Simulation summary

When hcp-Ru STGB (11-23)[1-100] with Cu solute (substituting on the most compressed Ru site, one solute atom per 0.83 nm²) is calculated with r2SCAN meta-GGA (remark: this method missed its lab check), the segregation energy ΔE_seg from a bulk Ru substitutional site (negative if bound) is -0.27 eV.